Calculations on Ir(CH2CHCHCH2)(ads) → Ir(ads) + CH2CHCHCH2(ads) on Ir(211) with optB88-vdW//rev-vdW-DF2 (remark: this method puts whole depositions too far uphill) yield a reaction energy relative to isolated adsorbed species, without coadsorbate interactions of -0.06 eV. Calculations on 12.5 cat.% Al + 6.25 cat.% Ce co-doped tetragonal Hf0.5Zr0.5O2 (P42/nmc) with compensating O vacancies on 3.12% of O sites (fully relaxed Hf13Zr13Al4Ce2O62 supercell, one special quasi-random structure) with r²SCAN (remark: the same calculation in r2SCAN+rVV10 missed its lab check; the tetragonal cell is distorted, and is tetragonal only on average) yield an average clamped static dielectric constant of 26.9, a smallest principal component of the clamped static dielectric tensor of 21.8, an intermediate principal component of the static permittivity tensor (clamped) of 27.7 and a largest principal low-frequency dielectric constant, clamped (fixed strain) of 31.2. Calculations on adsorbed CNH on Cu(111) with rev-vdW-DF2 yield a nearest surface Cu distance from adsorbate C of 2.00 Å, a d(C–N) in the adsorbate of 1.22 Å and a d(N–H) in the adsorbate of 1.02 Å. Calculations on the reaction of [Zn(H2O)6]²⁺ with C6H5O3⁻ in water to give [Zn(C6H5O3)(H2O)4]⁺ and 2 H2O (ligand, in any protonation state: maltolate) with r2SCAN-D4/SMD//B3LYP-D4 with no outer waters (remark: the same calculation in ωB97M-V/SMD missed its lab check; the method's mean absolute error on like measurements is 8.8 log units) yield a log K for binding at 25 °C of 14.5. Calculations on the gas-phase reaction GaH3 + H2S → GaH2(SH) + H2 with ωB97M-V//PBE0-D3(BJ) (remark: not checked against measurements) yield a reaction enthalpy at 298 K of -81.4 kJ mol⁻¹, a ΔG (298 K, 1 bar) of -77 kJ mol⁻¹, a ΔG (500 K, 1 bar) of -74 kJ mol⁻¹ and a ΔG (700 K, 1 bar) of -73 kJ mol⁻¹. Calculations on scission of surface-bound CHCHCHCHC into surface-bound CHCHCH and CHC on the Al/Ni termination of NiAl(110) with harmonic transition-state theory on RPBE//rev-vdW-DF2 yield a log10 of the forward rate constant in s⁻¹ at 200 °C of -3.2, a log10 of the forward rate constant in s⁻¹ at 300 °C of -0.4, a log10 of the forward rate constant in s⁻¹ at 400 °C of 1.6 and a log10 of the site-normalized backward rate constant in s⁻¹ at unit coverages, 300 °C of 7.5. With r2SCAN-D4//PBE0-D3(BJ), we obtain for the gas-phase reaction Al(iBu)3 + H2O → Al(iBu)2(OH) + isobutane (remark: not checked against measurements) a reaction enthalpy at 298 K of -149.1 kJ mol⁻¹. With transition-state theory on ωB97M-V//r2SCAN+rVV10, we obtain for the reaction Ru(tmm)(CO)3 → Ru(tmm)(CO)2* + CO (Ru(tmm)(CO)3 = tricarbonyl(trimethylenemethane)ruthenium) at a full inhibitor layer of trimethoxy(propyl)silane (bound by Si(nPr)(OMe)3 + H* → SiC5H13O2* + CH4O; 1.6 per nm²) on amorphous Ta2O5 with 4.7 OH per nm² (1.27 nm² cell, gas at 10 Pa) (remark: not checked against measurements; an unconfirmed saddle; one patch of a glass that a learned potential made; the slab has a lower form; with estimated vibrations) an Arrhenius activation energy at 250 °C, relative to the adsorbed state of 1.60 eV, a log10 of the rate constant from the adsorbed state in s⁻¹ at 250 °C of -2.7, a log10 of the back-reaction rate constant in s⁻¹ at 250 °C of 6.0 and a log10 of the reaction probability at 250 °C of -14.4. Calculations on a free pair of neutral hydrogen and titanium atoms (state: lowest found, energy reference: free atoms) with scalar-relativistic PBE0 (remark: not checked against measurements) yield a pair interaction energy at an interatomic distance of 1.2 Å of 0.385 eV, a pair interaction energy at an interatomic distance of 1.3 Å of -0.834 eV and a pair interaction energy at an interatomic distance of 1.4 Å of -1.634 eV. With B2GP-PLYP-D3(BJ)//ωB97X-D3(BJ), we obtain for gas-phase dissociative attachment (e + HfF2(NH2) → NH2 + HfF2⁻) (remark: not checked against measurements) a 0 K thermochemical limit for the reaction of 3.59 eV. Calculations on the reaction Ru(tmm)(CO)3 → Ru(tmm)(CO)2* + CO (Ru(tmm)(CO)3 = tricarbonyl(trimethylenemethane)ruthenium) at a full inhibitor layer of butyltrihydroxysilane (bound by Si(nBu)(OH)3 + NH2* → SiC4H11O3* + NH3; 3.4 per nm²), less one molecule per cell, on amorphous Si3N4 with 4.3 NH2 and 4.3 NH per nm² (1.16 nm² cell, gas at 10 Pa) with transition-state theory on ωB97M-V//r2SCAN+rVV10 (remark: not checked against measurements; its edge-sharing tetrahedra may be unusually reactive; one patch of a glass that a learned potential made; the reference layer relaxed to a lower form; the slab has a lower form; with estimated vibrations) yield a log10 of the net turnover frequency in s⁻¹ at 150 °C, neglecting competing reactions of -15.2, a log10 of the net turnover frequency in s⁻¹ at 250 °C, neglecting competing reactions of -12.3 and a log10 of the net turnover frequency in s⁻¹ at 350 °C, neglecting competing reactions of -10.4. With optB88-vdW//r2SCAN+rVV10, we obtain for the reaction GeCl4 → GeCl3* + Cl* (opening one of the surface's Si-Si bonds) on H/Si(100)-(2×1) at one H per dimer atom (1.18 nm² supercell) (remark: not checked against measurements) a reaction energy from the separated reactants to the adsorbed products of -1.10 eV. With r2SCAN-D4//ωB97X-D3(BJ), we obtain for the gas-phase dissociation Sn(OtBu)2 → Sn(OtBu) + OtBu (remark: not checked against measurements) a bond dissociation energy at 0 K of 3.43 eV. Calculations on a free-standing (001) film of 12 cation layers cut from polar orthorhombic (Pca21) Hf0.5Zr0.5O2 (polar axis c, Hf and Zr in alternate planes, bare, faces named by its polarization as cut) with r2SCAN on r2SCAN+rVV10 geometries (remark: not checked against measurements; the film left that phase as it relaxed, and what it became depends on the search) yield a surface excess energy per unit area relative to the parent crystal, averaged over both sides of 1.717 J/m^2, a total energy relative to the bulk m-phase (P21/c) of 291.5 meV per cation and a vacuum level (VL) offset of the +P face with respect to the −P face of 0.00 eV. Calculations on F⁺ fragment ion production via e⁻ + SiHFI2 → SiHI2 + F⁺ + 2e⁻ in the gas phase with r2SCAN-D4//ωB97X-D3(BJ) (remark: not checked against measurements) yield a 0 K thermochemical limit for the reaction of 23.66 eV. With HSE06-D3(BJ)//r2SCAN+rVV10, we obtain for the reaction Sn(CH3)4* → Sn vacancy + Sn(CH3)4(g) at a top Sn atom (originally bonded to 6 F) on SnF4(001) (1.65 nm² surface cell) (remark: not checked against measurements; a state is an ion pair, not a neutral adsorbed molecule; a state may be metastable) a desorption energy (E_des) of the etch product of 2.24 eV. Calculations on Ir_2 on low-temperature (α) cristobalite SiO2(101), 4.9 F·nm⁻² (minimum-energy configuration found, non-reacted with the surface) with r2SCAN+rVV10 (remark: this method missed its lab check; an atom lies within the surface; rests on an intact structure that is metastable against reacting with the surface) yield a cluster binding energy per atom vs. separated adatoms on the surface (positive = bound) of 1.67 eV and an energy to remove one atom from the cluster as an isolated adatom of 3.33 eV. With HISS, we obtain for O-vacancy defect near the interface of an amorphous Al2O3 film on amorphous In3GaZn2O8 (1.4 Å from interface 2 in a-Al2O3, coordinated by 3 Al) (remark: one site in one model; a nearby site is lower; a lower state of another sort isn't counted; includes a wider rearrangement of the stack; not converged with the cell's size; a lower structure may be missing; the same calculation in HSE06 missed its lab check) a U_eff (q = +1) of -1.67 eV. With PBEsol ΔSCF on HSE06 geometries, we obtain for an O atom (bonded to 2 Si at 1.62 to 1.68 Å with an angle of 124°; 0.2 Å into the Si from the interface) in a stack of Si4O5N2/Si(001) (remark: atoms' shifts narrowly missed their lab check; one small model of the interface; includes this model's interface dipole) an O 1s core-electron binding energy shift (ΔCEBE), with the a-Si4O5N2 interior average set to zero of -1.06 eV, an initial-state O 1s core-level shift with respect to the average line position inside the a-Si4O5N2 of -0.17 eV and a core-hole screening contribution to the O 1s shift with respect to the average line in the interior of the amorphous Si4O5N2 of -0.89 eV. With rev-vdW-DF2, we obtain for the surface reaction of acac ligands with adsorbed HCOOH to adsorbed Hacac and HCOO on Mo(110) (Hacac: acetylacetone (enol), acac: acetylacetonate) (remark: this method missed its lab check) an E_act vs. separately adsorbed reactants of 0.46 eV. Calculations on F adsorbed on clean Al(110), coverage 13.3 nm⁻² (0.90 nm² surface cell) with r2SCAN+rVV10 (remark: a rebuilt layer, which a real surface needn't reach) yield a Bader charge averaged over added fluorine atoms that each bind 2 Al and sit over 0.6 Å below one or more of those of -0.93 e and a mean bonded F–Al interatomic distance for introduced fluorine (coordinated by 2 Al, at least one exceeding its height by more than 0.6 Å) of 1.812 Å. Calculations on Te_O in monoclinic zirconium oxide (O site with Zr coordination number 4 and average bond distance 2.21 Å, supercell moment 0 μB for charge +4, 1 μB for charge +3) with DD-r2SCAN (remark: it has rearranged away from the named sites; one charge is never the lowest (negative U); an unsure charge correction; such values missed their lab check) yield a relaxation energy in charge state +4, from the equilibrium geometry of charge state +3 of 1.59 eV, an electron–phonon coupling strength (Huang–Rhys factor) in charge state +4, from the geometry of charge state +3 of 43, a ħΩ (charge +4, +4/+3 configuration coordinate) of 33 meV, a relaxation energy in charge state +3, from the equilibrium geometry of charge state +4 of 1.36 eV, an electron–phonon coupling strength (Huang–Rhys factor) in charge state +3, from the geometry of charge state +4 of 45 and a ħΩ (charge +3, +4/+3 configuration coordinate) of 26 meV. With HSE06, we obtain for Al_Si in hafnon (hafnium(IV) silicate) (remark: not checked against measurements) a 300 K emission peak width (FWHM) for capture of a CBM electron by the 0 charge state of 0.74 eV. With r2SCAN+rVV10, we obtain for free-standing 1T-PtSe2 monolayer with Se at the Pt site (remark: depends on the cell's size; not checked against measurements) a formation energy when neutral (from solid Se and fcc Pt) of 1.78 eV, an E^f(q = 0) at the Pt-rich limit of 2.31 eV and an E^f(q = 0) at the Se-rich limit of 0.71 eV.